First-principles data

LAK on r2SCAN geometries gives an O atom (bonded to 2 In, 1 Ga and 1 Zn; 3.28 Å from the defect) at interstitial H (charge -1; as a hydroxyl; nearest metals Zn at 2.4 Å, Zn at 2.6 Å, In at 2.8 Å, Zn at 3.2 Å and In at 3.3 Å) in InGaZnO4 (amorphous, low density, 5.53 g/cm³) (remark: such values missed their lab check; a learned potential made the glass; metals trap two of the electrons, and in HSE06 such forms are almost never as stable as charge +1) a ¹⁷O QCC (C_Q) of 3.48 MHz.